formula; symmetry; case; theory; calculated band gap [eV]
YSc2Al6; P6/mmm; -; HSE12s; 0.00
Ti2Pt2In; -; (100)-oriented film, approximately 7 Å thick, indexed in the ordered unit cell, with Cu on the outermost Pt sites; HSE06 hybrid DFT; 0.00
Cu2Sb2SeSTe2; P2/m; -; HSEsol; 0.80
MgNbOsGa; F-43m; -; DFT (PBEsol); 0.35